DFT results

Crystal, Symmetry, Functional, Shear elastic modulus [GPa], Young's modulus [GPa]
Sc₅Hf₆N₁₂, "Cmcm, no. 63", DFT (r2SCAN), 141, 352
ScNbFeAl3, P-3m1, DFT (r2SCAN), 88, 213
La₄Se, "P4/nmm, no. 129", r2SCAN+rVV10, 25, 62
Mn₂ZrTe₄, "P2₁/m, no. 11", r2SCAN+rVV10, 25, 64
Zn2Ti3O8, P63mc, DFT (r2SCAN), 56, 152
Li₈Al₈TiO₁₈, "C2/m, no. 12", DFT (r2SCAN), 98, 239
Ga₅Cr(BO₃)₆, "P1̄, no. 2", DFT (r2SCAN), 119, 302
Hf₂Os₃Si, "P6₃/mmc, no. 194", DFT (r2SCAN), 62, 173
SiSe (silicon monoselenide), "P2₁/c, no. 14", r2SCAN+rVV10, 19, 46
NbMn₂Co₄Bi₄, "P4/mmm, no. 123", DFT (r2SCAN), 28, 74
CdRhO₃, "R3̄, no. 148", DFT (r2SCAN), 43, 118
CrCo₇As₂₄, "R3̄, no. 148", DFT (r2SCAN), 89, 213
CsYRu4Ge2As2, P4/mmm, DFT (r2SCAN), 40, 99
Li₄PtAg₄Sn₃, "P3m1, no. 156", DFT (r2SCAN), 23, 63
Li₁₃Pd₁₀H₁₃, "Pmmm, no. 47", DFT (r2SCAN), 31, 77
Ca₄Lu₂O₇, "P1̄, no. 2", DFT (r2SCAN), 70, 174
Co3Ni2Pt, P-1, DFT (r2SCAN), 80, 215
K₂S (potassium sulfide), "Pnma, no. 62", r2SCAN+rVV10, 10, 25
CaMg₇B₁₆, "P6/mmm, no. 191", DFT (r2SCAN), 123, 289
TaW₂As, "P4/nmm, no. 129", DFT (r2SCAN), 124, 291
Cs₂Rb₆K₆Si₄Te₃F₂₄, "R3̄m, no. 166", DFT (r2SCAN), 8, 21
CsLa₁₂Zn₆Ge₅AsO₁₃, "P2₁/m, no. 11", DFT (r2SCAN), 46, 117
Bi₄Nb₁₀WTcO₃₆, "P1̄, no. 2", DFT (r2SCAN), 71, 171
HfPd2Zn, I4/mmm, DFT (r2SCAN), 55, 148
NaHf₂NS₂, "P3̄m1, no. 164", DFT (r2SCAN), 65, 162
K₃BiTe₃, "P2₁3, no. 198", r2SCAN+rVV10, 8, 19
NaSc(CO₃)₂, "R3̄, no. 148", DFT (r2SCAN), 35, 88
CaPb₂CdTe₂O₁₂, "P3̄, no. 147", r2SCAN+rVV10, 48, 126
LaScN₂, "R3̄m, no. 166", DFT (r2SCAN), 90, 227
CuAlMo2O8, P-1, DFT (r2SCAN), 18, 43
Ti4SiB7, Pmmm, DFT (PBEsol), 232, 527
Li3FeAl2O6, I-42d, r2SCAN+U, 51, 131